DFT results

1. AsOTa (P21/c, monoclinic): DFT-PBEsol density of states within about 0.4 eV of the Fermi level 0.415 states/eV per atom
2. rock-salt yttrium monoarsenide, neutral V_{As} defect, calculated in a cell of 32 atoms: DFT-PBEsol density of states within about 0.4 eV of the Fermi level 0.233 states/eV per atom